{"formula": "Zr6Sn2Ge", "sg": "P-62m", "xc": "SevenNet-0 (machine-learned potential)", "average volume per atom [Å³ per atom]": 22.5}
{"formula": "Ta4W3Mo4", "sg": "C2/m", "case": "(100) slab, 14.3-Å-thick slab", "xc": "EAM (force field)", "E_surf [J m-2]": 2.66}
{"formula": "CaRuRhC2", "sg": "I-4m2", "case": "(100) slab, 11.1-Å-thick slab", "xc": "r2SCAN+SOC", "E_surf [J m-2]": 1.44}
{"formula": "Y6GaAs2", "sg": "P-62m", "case": "(10-10) slab, 6.8-Å-thick slab", "xc": "HISS", "calculated band-gap energy [eV]": 0.00}
{"formula": "Pd5Sn", "sg": "Cmme", "case": "(110) slab, 4.5-Å-thick slab", "xc": "HSE06", "calculated band-gap energy [eV]": 0.00}
{"formula": "CrPd12Bi3", "sg": "P4/mmm", "xc": "r2SCAN", "N(E) within ~0.4 eV of EF [states/eV per atom]": 0.575, "spin polarization near EF [%]": 29.12, "largest local magnetic moment (spin contribution) [μB]": 3.684}
{"formula": "BaNi3", "sg": "R-3m", "case": "(10-10) slab, 11.7-Å-thick slab", "xc": "r2SCAN+rVV10", "E_vac − EF [eV]": 3.22}
{"formula": "Ag4Sb3AsSe4", "sg": "Pm", "xc": "PBEsol", "N(E) within ~0.4 eV of EF [states/eV per atom]": 0.131, "ΔE_mix vs. Pnma AgSbSe and Pnma AgAsSe [meV/atom]": -0.716}